First-principles data

We ran RPBE on chlorine at a Σ5 coincidence-site-lattice symmetric tilt boundary in fcc Rh, (310) plane and [001] tilt axis (solute coverage of 1.09 nm⁻²) (remark: the same calculation in r2SCAN missed its lab check) and found that its segregation energy at the most stable site, relative to the most stable site in bulk Rh (negative = bound) is -1.46 eV.